First-principles data

[PBE+U] EuSb2S4 (Pnma): ΔE_f = -1.1 eV atom⁻¹
[LDA] Pd2CoNi (P-6m2) (remark: doubtful: it includes the strain energy of another functional's geometry): ΔE_f = 0.1 eV atom⁻¹